First-principles data

A vanadium atom occupying a germanium lattice site in ordered Ge<sub>0.5</sub>Si<sub>0.5</sub>O<sub>2</sub> (C222<sub>1</sub>) (1/4 substitution) was studied in PBEsol, where its net spin moment of the cell equals 0.999 μB.
Na2NBr (P-6m2) was studied in r²SCAN, where its density of states within about 0.4 eV of the Fermi level equals 0.335 states/eV per atom.
Within PBE, SiGe7 (P-43m) is found to have an energy of mixing from Si and Ge in the Fd-3m structure of 13.95 meV/atom.
Within r²SCAN, a film with its surfaces parallel to the (110) planes of intermetallic NiCuAl (~12 Å thick, outermost Al replaced by Ga) is found to have a density of states within about 0.2 eV of the Fermi level of 0.453 states/eV per atom.
the yttrium gallium oxide YGaO<sub>3</sub> (I4/mcm) was studied in PBE, where its calculated band gap equals 3.56 eV.
Within PBE, PtSeTe (P3m1) is found to have a density of states within about 0.2 eV of the Fermi level of 0.323 states/eV per atom.
Within LDA, trigonal tellurium (0001) (t<sub>film</sub> = 15.9 Å) is found to have a surface energy of 0.56 J/m².
LaTaN<sub>2</sub>O (110) (Fmmm) (t<sub>film</sub> = 8.4 Å) was studied in WC, where its electron affinity equals 3.47 eV.